Calculated properties

Formula & Case & Theory & Remark & Dopant formation energy with bixbyite Y$_2$O$_3$ as source and monoclinic HfO$_2$ as sink [eV per Y] & Vacuum-level offset of the doped film minus that of the undoped film (dopant-side face relative to the opposite face) [eV] \\
\hline
slab model of the tetragonal HfO$_2$ (101) surface (P42/nmc, free-standing, 6 cation layers) & indexed on a 3.6 × 3.6 × 5.2 Å cell, 1×2 cell, bare, doped with 2 Y for Hf and 1 O vacancy per 89 Å² cell, dopants in the second cation layer & PBEsol on r²SCAN+rVV10 geometries & not checked against measurements; the doped film is only metastable & -0.754 & -0.34 \\